## wurtzite AlN (P63mc), C on N's site next to a vacancy of Al, charge -1, spin 1/2, about Cs symmetry, nucleus: Al with 4 N at 1.87 to 1.89 Å, 1.87 Å from the atom with the most spin, mean of 2 alike
HSE results
remark: this charge is never the stable one
quadrupole coupling eQVzz/h of ²⁷Al: -3.57 MHz
field-gradient asymmetry η: 0.76
net spin on the atom (in its Voronoi cell): 0.000 electrons
net s spin on the atom (in its PAW sphere): -0.003 electrons
net p spin on the atom (in its PAW sphere): -0.005 electrons
net d spin on the atom (in its PAW sphere): 0.004 electrons

## sapphire (alumina), aluminum vacancy complexed with carbon substituting for aluminum, charge 0, spin 1, about C1 symmetry, nucleus: Al with 6 O at 1.84 to 1.98 Å, 1.87 Å from the atom with the most spin
DD-PBE0 on HSE06 geometries results
remark: the ground state is unsure
quadrupole coupling eQVzz/h of ²⁷Al: -2.99 MHz
net spin on the atom (in its Voronoi cell): -0.008 electrons